{"formula": "PbY₂WO₇ (lead yttrium tungsten oxide)", "sg": "Cmcm, #63", "xc": "DFT (r2SCAN)", "net magnetic moment μ [μB per atom]": 0.00}
{"formula": "Ca₂Ru₂Al₂B (calcium ruthenium aluminum boride)", "sg": "I4/mmm, #139", "xc": "DFT (PBEsol)", "net magnetic moment μ [μB per atom]": 0.00}
{"formula": "Mg₂₇S₄Se₇Te₁₆", "sg": "F4̄3m, #216", "xc": "r2SCAN+rVV10", "net magnetic moment μ [μB per atom]": 0.00}
{"formula": "SrSc34O6N29", "sg": "I4/m", "xc": "DFT (r2SCAN)", "net magnetic moment μ [μB per atom]": 0.00}
{"formula": "CsLaCdTe₃ (cesium lanthanum cadmium telluride)", "sg": "Cmcm, #63", "xc": "r2SCAN+rVV10", "net magnetic moment μ [μB per atom]": 0.00}
{"formula": "Ni₂Cu₂Zn₃Sn intermetallic", "sg": "I4̄2d, #122", "xc": "hybrid DFT (HSE06)", "net magnetic moment μ [μB per atom]": 0.00}
{"formula": "Ni₅Fe₄Te₄ (nickel iron telluride)", "sg": "I4/m, #87", "xc": "DFT (r2SCAN)", "net magnetic moment μ [μB per atom]": 0.00}
{"formula": "Cd₇Cl₂S₆", "sg": "P4̄m2, #115", "xc": "r2SCAN+rVV10", "net magnetic moment μ [μB per atom]": 0.00}
{"formula": "Fe26Pt3", "sg": "I4/mmm", "xc": "DFT (r2SCAN)", "remark": "the magnetic order is undecided", "net magnetic moment μ [μB per atom]": 2.44}
{"formula": "HfTe3", "sg": "P21/m", "xc": "optB86b-vdW", "net magnetic moment μ [μB per atom]": 0.00}
{"formula": "TiSnF6", "sg": "R-3", "xc": "DFT (r2SCAN)", "net magnetic moment μ [μB per atom]": 0.00}
{"formula": "1T-hafnium(IV) telluride", "xc": "r2SCAN+D4", "net magnetic moment μ [μB per atom]": 0.00}
{"formula": "Sr₁₅Ti₁₆SnO₄₈ (strontium titanium tin oxide)", "sg": "R3, #146", "xc": "hybrid DFT (HSE06)", "net magnetic moment μ [μB per atom]": 0.00}
{"formula": "LaZr₄Ru₃Sn intermetallic", "sg": "P4/nmm, #129", "xc": "DFT (PBEsol)", "remark": "the magnetic order is undecided", "net magnetic moment μ [μB per atom]": 0.05}
{"formula": "Ra₃Cl (radium chloride)", "sg": "P6₃22, #182", "xc": "DFT (r2SCAN)", "net magnetic moment μ [μB per atom]": 0.26}
{"formula": "ScVTe₂ (scandium vanadium telluride)", "sg": "P3̄m1, #164", "xc": "r2SCAN+rVV10", "net magnetic moment μ [μB per atom]": 0.62}
{"formula": "Ba₅Hg₃O (barium mercury oxide)", "sg": "P4/nmm, #129", "xc": "r2SCAN+rVV10", "net magnetic moment μ [μB per atom]": 0.00}
{"formula": "Ca₇Ag₁₆CdTe₁₆ (calcium silver cadmium telluride)", "sg": "P3̄m1, #164", "xc": "HSEsol", "net magnetic moment μ [μB per atom]": 0.00}
{"formula": "Ga₂AlS₄ (gallium aluminum sulfide)", "sg": "P6₃/mmc, #194", "xc": "r2SCAN+rVV10", "net magnetic moment μ [μB per atom]": 0.00}
{"formula": "Ba₅Ta₆O₁₈ (barium tantalum oxide)", "sg": "Pmmm, #47", "xc": "DFT (r2SCAN)", "net magnetic moment μ [μB per atom]": 0.00}
{"formula": "cadmium tin diarsenide", "sg": "Pbam, #55", "xc": "DFT (PBEsol)", "net magnetic moment μ [μB per atom]": 0.00}
{"formula": "Ca₄TiSn₃O₁₂ (calcium titanium tin oxide)", "sg": "R3̄, #148", "xc": "DFT (r2SCAN)", "net magnetic moment μ [μB per atom]": 0.00}
{"formula": "LaBiO₃ (lanthanum bismuth oxide)", "sg": "R3̄m, #166", "xc": "r2SCAN+U", "net magnetic moment μ [μB per atom]": 0.00}
{"formula": "CdPoO3", "sg": "R-3", "xc": "DFT (r2SCAN)", "net magnetic moment μ [μB per atom]": 0.00}
{"formula": "Zr(CO₃)(OH)₂", "sg": "P2₁, #4", "xc": "DFT (r2SCAN)", "net magnetic moment μ [μB per atom]": 0.00}
{"formula": "HfTaC₂ (hafnium tantalum carbide)", "sg": "R3̄m, #166", "xc": "hybrid DFT (HSE06)", "net magnetic moment μ [μB per atom]": 0.00}
{"formula": "Mo2CuZn2Ga", "sg": "C2/m", "xc": "DFT (r2SCAN)", "net magnetic moment μ [μB per atom]": 0.00}
{"formula": "CsAg2VO4", "sg": "I-42d", "xc": "r2SCAN+rVV10", "net magnetic moment μ [μB per atom]": 0.00}
{"formula": "Al₈CdGa₈Mg₆MnO₃₂", "sg": "P1, #1", "xc": "PBE0", "remark": "the magnetic order is undecided", "net magnetic moment μ [μB per atom]": 0.09}
{"formula": "NiSnO3", "sg": "R-3", "xc": "hybrid DFT (HSE06)", "net magnetic moment μ [μB per atom]": 0.00}
{"formula": "Mg₂Ni₁₂P₇ (magnesium nickel phosphide)", "sg": "P6̄, #174", "xc": "DFT (r2SCAN)", "net magnetic moment μ [μB per atom]": 0.00}
{"formula": "AlMg₂NO₂", "sg": "I4/mmm, #139", "xc": "DFT (r2SCAN)", "net magnetic moment μ [μB per atom]": 0.00}